Simulation summary

IrPt2 (Immm), under biaxial strain of +3% in the (001) plane, other dimensions fixed by DFT-PBE (remark: doubtful: the average over energy may be far from the value at the Fermi level itself, and can even change the other way) → mean density of states in a window of roughly ±0.2 eV centred on E_F 1.867 states/eV per atom
YPd2Si2 (I4/mmm) by DFT-PBE → mean density of states in a window of roughly ±0.2 eV centred on E_F 0.492 states/eV per atom, Hill shear modulus 53.62 GPa, polycrystalline Young's modulus (Hill) 141.7 GPa, C11 196.1 GPa, C12 69.63 GPa, C13 113.9 GPa
AgGa (Pm-3m) by r²SCAN+D3(BJ) → mean density of states in a window of roughly ±0.2 eV centred on E_F 0.346 states/eV per atom
Hf4CN3 (Cmmm), -1% biaxial strain in the (001) plane by DFT-PBE → mean density of states in a window of roughly ±0.2 eV centred on E_F 0.267 states/eV per atom, E_strain 3.996 meV/atom, direction-averaged in-plane stress σ_ip (positive for tension) -5.454 GPa
Sr2CoMnO5 (P4/mmm), +2.4% strain along [001], no Poisson relaxation by BLYP → mean density of states in a window of roughly ±0.2 eV centred on E_F 0.658 states/eV per atom, spin polarization around the Fermi energy -74.25 %, maximum spin magnetic moment on a single atom 2.956 μB
Mg3Hg (Pm-3m) by revPBE → mean density of states in a window of roughly ±0.2 eV centred on E_F 0.387 states/eV per atom, Fermi-surface average of v_F 10.53 10⁵ m/s
EuGe2-type CaSi2 (P-3m1) by rSCAN → mean density of states in a window of roughly ±0.2 eV centred on E_F 0.157 states/eV per atom, Fermi-surface average of v_F 6.467 10⁵ m/s
HfWCN (P3m1), lattice parameters set to HfNbCN values by LAK → mean density of states in a window of roughly ±0.2 eV centred on E_F 0.480 states/eV per atom, Fermi-surface average of v_F 4.220 10⁵ m/s